DFT results

Calculations on Mg/Ta-substituted SrZrO3 in the perovskite structure (1 Zr-site Mg and 2 Zr-site Ta per 8 f.u.) (lowest-energy ordering found, stress-free, P-1 symmetry, pseudocubic a ≤ b ≤ c, single-domain clamped crystal at 0 K) with PBEsol (remark: the same calculation in r2SCAN+rVV10 missed its lab check) yield a mean static permittivity of 40.2, a static permittivity along a of 40.3, a static permittivity along b of 42.4 and a static permittivity along c of 37.9.
With r²SCAN, we obtain for Hf0.25Zr0.75O2:La (6.25 cat%) in the monoclinic P21/c phase with compensating V_O on 1.56% of sites (no applied stress, one SQS realization with cell contents Zr23Hf7La2O63) a mean static permittivity (at fixed strain) of 20.5, a lowest principal static permittivity (at fixed strain) of 17.0, a middle principal static permittivity (at fixed strain) of 21.5 and a highest principal static permittivity (at fixed strain) of 22.8.
With r²SCAN+rVV10, we obtain for monoclinic ZrO2, space group P21/c, with Mg on 6.25% and W on 6.25% of cation sites (no applied stress, one SQS realization with cell contents Zr28Mg2W2O64) a mean static permittivity (at fixed strain) of 20.7, a lowest principal static permittivity (at fixed strain) of 16.7, a middle principal static permittivity (at fixed strain) of 22.0 and a highest principal static permittivity (at fixed strain) of 23.5.
Calculations on V- and N-doped o-ZrO2 (Pca2₁), V on 6.25% of cation sites and N on 3.12% of anion sites (no applied stress, one SQS realization with cell contents Zr30V2O62N2) with r²SCAN yield a mean static permittivity (at fixed strain) of 27.9, a static permittivity along the long axis a (at fixed strain) of 22.4, a static permittivity along b (at fixed strain) of 30.0 and a static permittivity along the polar axis c (at fixed strain) of 31.3.
With LDA, we obtain for a (111) superlattice of rock-salt SrO and BaO (2 and 2 cation planes in turn, stress-free, space group R-3m, pseudocubic axes a ≤ b ≤ c, single domain at 0 K and fixed strain) (remark: not checked against measurements) a mean static permittivity of 36.7, a static permittivity normal to the layers of 33.1, a static permittivity along a of 36.7, a static permittivity along b of 36.7 and a static permittivity along c of 36.7.
Calculations on monoclinic (P21/c) Hf0.25Zr0.75O2 with Ba on 3.12% of the cation sites and compensating vacancies on 1.56% of the O sites (stress-free, one quasi-random Zr24Hf7BaO63 cell) with HSE06 yield a mean static permittivity (at fixed strain) of 19.2, a lowest principal static permittivity (at fixed strain) of 16.3, a middle principal static permittivity (at fixed strain) of 20.3 and a highest principal static permittivity (at fixed strain) of 21.1.
Calculations on tetragonal P42/nmc Hf0.5Zr0.5O2 with Mg substituting 6.25% of the cation sites and charge-compensating vacancies on 3.12% of the O sites (in-plane cell vectors of the polar phase's (111) plane scaled by -2% biaxial strain, own orientation of lowest energy, one special quasi-random Hf15Zr15Mg2O62 cell) with r²SCAN+rVV10 (remark: this method missed its lab check; the tetragonal cell is distorted, and is tetragonal only on average) yield a mean static permittivity (at fixed strain) of 35.2, a static permittivity normal to the film (at fixed strain, with its fourfold axis at about 55° to the film's normal) of 28.3, a lowest principal static permittivity (at fixed strain) of 20.1, a middle principal static permittivity (at fixed strain) of 29.9 and a highest principal static permittivity (at fixed strain) of 55.7.
Calculations on tetragonal (P42/nmc) HfO2 with Ba on 3.12% of the cation sites and Mo on 3.12% of the cation sites (stress-free, one quasi-random Hf30BaMoO64 cell) with PBEsol (remark: the same calculation in r2SCAN+rVV10 missed its lab check; the tetragonal cell is distorted, and is tetragonal only on average; linear only in small fields; functionals disagree widely) yield a mean static permittivity (at fixed strain) of 46.3, a lowest principal static permittivity (at fixed strain) of 21.4, a middle principal static permittivity (at fixed strain) of 50.0 and a highest principal static permittivity (at fixed strain) of 67.4.
Calculations on Mg-substituted perovskite BaZrO3 (1 Mg on Ba sites per 8 formula units) (stress-free, space group Amm2, pseudocubic axes a ≤ b ≤ c, single domain at 0 K and fixed strain) with PBEsol (remark: the same calculation in r2SCAN+rVV10 missed its lab check; the cell is polar, so this may be a frozen ferroelectric's response) yield a mean static permittivity of 37.2, a static permittivity along a of 38.4, a static permittivity along b of 36.5 and a static permittivity along c of 36.5.
Calculations on a (111) superlattice of rock-salt MgO and BeO (4 and 2 cation planes in turn, stress-free, space group P21/m, pseudocubic axes a ≤ b ≤ c, single domain at 0 K and fixed strain) with PBEsol (remark: not checked against measurements; r2SCAN+rVV10 misses the rise in permittivity seen in real (Be,Mg)O films) yield a mean static permittivity of 9.32, a static permittivity normal to the layers of 8.31, a static permittivity along a of 8.32, a static permittivity along b of 8.32 and a static permittivity along c of 11.3.
With LDA, we obtain for polar orthorhombic (Pca21) HfO2 with Lu on 6.25% of the cation sites and compensating vacancies on 1.56% of the O sites ((111) film at -2% biaxial strain, one quasi-random Hf30Lu2O63 cell) (remark: not checked against measurements) a mean static permittivity (at fixed strain) of 20.1, a static permittivity normal to the film (at fixed strain) of 20.9, a mean optical permittivity of 5.11, a static permittivity along the long axis a (at fixed strain) of 17.9, a static permittivity along b (at fixed strain) of 21.5 and a static permittivity along the polar axis c (at fixed strain) of 20.8.
With PBEsol, we obtain for Ge-substituted Pca2₁ Hf0.75Zr0.25O2, 3.12% of cation sites (no applied stress, one SQS realization with cell contents Hf23Zr8GeO64) a mean static permittivity (at fixed strain) of 23.6, a static permittivity along the long axis a (at fixed strain) of 20.4, a static permittivity along b (at fixed strain) of 26.1 and a static permittivity along the polar axis c (at fixed strain) of 24.2.